TaNbRu [I4mm]; mBEEF; V/N: 16.1 Å^3/atom